Simulation summary

Within B3LYP-D4/C-PCM with no outer waters, the monoanion [GeCl3(OH)2]⁻ in water solution (trigonal bipyramidal, singlet) is found to have a shortest Ge–Cl bond distance of 2.209 Å, a longest bonded Ge–Cl distance of 2.445 Å and a Ge–O distance to the hydroxido ligand of 1.800 Å.